Simulation summary

We ran TASK on C substituting for O, with H added, near the a-HfO2/a-InGa3Zn2O8 interface (6.8 Å from interface 2 on the amorphous InGa3Zn2O8 side) (remark: one site in one model; the glass itself may hold the carrier; the passivant doesn't stay bonded at the defect; includes a wider rearrangement of the stack; an unsure charge correction; the same calculation in HSE06 missed its lab check) and found that its transition level above valence band of amorphous InGa3Zn2O8 (+7/-1) is 1.89 eV.
We ran HSE on Ga on Zr's site next to La on Zr's site in monoclinic ZrO2 (P21/c) (charge -1, spin 1/2, about C1 symmetry, nucleus: O with 1 O at 2.12 Å and 3 Zr at 2.14 to 2.18 Å, with the most spin) (remark: this charge is never the stable one) and found that its net p spin on the atom (in its PAW sphere) is 0.433 electrons.
We ran optB88-vdW//rev-vdW-DF2 on MoO2Br2 on Mo3Si(110) with Si termination and an H precoverage of 14.8 per nm² (A = 1.35 nm²) (remark: the same calculation in rev-vdW-DF2 missed its lab check on clean surfaces; the layer rearranges into a higher form than its reference, and a lower one may exist) and found that its adsorption energy (negative if bound) is -2.88 eV.
When an O atom (bonded to 2 Si at 1.61 to 1.62 Å with an angle of 126°; 2.0 Å from the defect's centre; 5.3 Å into the amorphous SiO2 from the interface) at a Si dangling bond (backed by three O) with added F (charge 0; 4.6 Å into the amorphous SiO2 from the interface) in a stack of SiO2-on-silicon system with (110) substrate orientation is calculated with PBEsol ΔSCF on HSE06 geometries (remark: atoms' shifts narrowly missed their lab check; one small model of the interface), the core-level O 1s binding-energy shift (relative to the mean line inside the amorphous SiO2 without the defect) is 0.10 eV, the initial-state part of the O 1s shift (relative to the mean line inside the amorphous SiO2 without the defect) is 0.05 eV and the final-state (screening) part of the O 1s shift (relative to the mean line inside the amorphous SiO2 without the defect) is 0.05 eV.
When one N2 molecule in non-crystalline SiOₓ of composition x = 1.5 (Si44O66 cell) (most stable site in a single supercell, center 3.11 Å from the nearest unperturbed host atom, shortest guest–host distance d(N–O) = 3.08 Å) is calculated with r²SCAN+rVV10 (remark: not checked against measurements; the glass is a bond-switching model), the solution energy (from the free gas, negative if bound) is -0.27 eV and the zero-point correction to the solution energy is 0.02 eV.
When NH2 on the clean diamond(100)-(2×1) surface with symmetric dimers (coverage 0.99 × 10¹⁴ cm⁻², molecular state) is calculated with r²SCAN+rVV10, the shortest bond from adsorbate N to surface C is 1.44 Å and the largest change in N-H bond length on adsorption is -0.012 Å.
When the gas-phase insertion RhCl3 + GeH2 → Rh(GeH2Cl)Cl2 is calculated with transition-state theory with Eckart tunneling on ωB97M-V//ωB97X-D3(BJ) (remark: this method missed its lab check on rates; in ωB97M-V at 300 °C it's limited by collisions, so only an upper bound; a ground state's spin is unsure; needs a change of spin, so may be far slower; overstated, as the saddle lies below the reactants; may be far slower at low pressure), the log10 of the rate constant in cm³ molecule⁻¹ s⁻¹ (100 °C, singlet path, high-pressure limit) is -9.5, the log10 of the rate constant in cm³ molecule⁻¹ s⁻¹ (200 °C, singlet path, high-pressure limit) is -9.5, the log10 of the rate constant in cm³ molecule⁻¹ s⁻¹ (300 °C, singlet path, high-pressure limit) is -9.4 and the log10 of the rate constant in cm³ molecule⁻¹ s⁻¹ (400 °C, singlet path, high-pressure limit) is -9.4.
When the band of the antisymmetric N-H stretch of hydrogen-bonded NH2 bonded to Ru and Si (one mode per cell) at the reacting site after the step Ru(chd)(CO)3 → Ru(chd)(CO)2* + CO (chd = 1,3-cyclohexadiene) on β-Si3N4(0001) functionalized with NH2 at 6.0/nm² and NH at 6.0/nm² (simulation cell of 1.5 nm²) is calculated with r²SCAN+rVV10 (remark: the product may have lower forms), the mean length of the stretching bonds is 1.019 Å, the Cartesian force constant between the bond's two atoms (along the bond) is 39.2 eV/Å² and the hydrogen-bond length from H to N is 2.57 Å.